In experiments on unstrained SiC (3C, F-43m), the hole mass is 0.45 m_e. When 3C-SiC (under uniaxial strain of -2.4% in the [110] direction) is calculated with PBEsol, the hole mass (harmonic mean over directions) is 0.504 m_e, the energy relative to the unstrained cell is 9.381 meV/atom and the uniaxial stress, positive in tension is -11.62 GPa.
When rock-salt NaBr (Fm-3m) is calculated with AM05, the hole mass (harmonic mean over directions) is 0.982 m_e.
When beta-H2CdO2 (biaxially strained by -0.8% in the (0001) plane) is calculated with LDA, the hole mass (harmonic mean over directions) is 1.033 m_e, the energy relative to the unstrained cell is 0.768 meV/atom and the mean in-plane stress, positive in tension is -1.354 GPa.
When CaAgTeF (P4/nmm, #129) is calculated with PBEsol (remark: doubtful), the hole mass (harmonic mean over directions) is 0.414 m_e.
When zinc-blende BeTe (under uniaxial strain of +0.5% in the [111] direction) is calculated with PBE+SOC, the hole mass (harmonic mean over directions) is 0.260 m_e.
We ran PBE on NaNCO (R3m, #160) ((0001) plane strained biaxially by +2%, remaining dimensions unchanged) and found that its hole mass (harmonic mean over directions) is 2.518 m_e.
When BPSe4 (I-4) is calculated with PBEsol, the hole mass (harmonic mean over directions) is 0.372 m_e, the shear modulus (Hill average) is 20.20 GPa, the Young's modulus (Hill average) is 49.47 GPa, the elastic constant C11 is 58.30 GPa and the elastic constant C12 is -0.40 GPa.
We ran rev-vdW-DF2 on ordered LiI0.75Cl0.25 (Pm-3m, #221) (remark: doubtful) and found that its hole mass (harmonic mean over directions) is 0.884 m_e.